Simulation summary

Task: estimate the r²SCAN+rVV10 result for orthorhombic K$_2$Te$_5$ in No. 64.
Answer: modulus of elasticity in shear 7 GPa and modulus of elasticity in tension 19 GPa

Q: What does r2SCAN give for cubic AlAuMg in No. 216?
A: The modulus of elasticity in shear is 29.1 GPa and the modulus of elasticity in tension is 78 GPa.

Q: What does r2SCAN give for hexagonal B$_4$TaV in No. 191?
A: The modulus of elasticity in shear is 236 GPa and the modulus of elasticity in tension is 563 GPa.

Task: estimate the PBE result for DyNiB4 in Imma.
Answer: modulus of elasticity in shear 120 GPa and modulus of elasticity in tension 295 GPa